Calculated properties

C on O's site with added H near the interface of amorphous Al2O3 on β-Ga2O3(-201), β-Ga2O3, d = 3.4 Å from interface 1; HISS (remark: one site in one model; a metastable level in HSE06; the same calculation in HSE06 missed its lab check); (+2/+1) charge transition level above the VBM of β-Ga2O3 2.69 eV; (+1/0) charge transition level above the VBM of β-Ga2O3 3.61 eV; (0/-1) charge transition level above the VBM of β-Ga2O3 3.26 eV